DFT results

## KCoS₂ in C2/c
DFT-r2SCAN results
maximum magnetic moment on an individual atom: 2.21 Bohr magnetons
spontaneous magnetization: 0.06 T
abs(P(E_F)): 4 %
energy gain of the FM state over the most stable alternative spin configuration: -85.3 meV per magnetic atom